Calculated properties

PbHf(BO3)2 (space group P2_1) was studied in r²SCAN, where its magnetic moment per atom equals 0.00 μ_B/atom.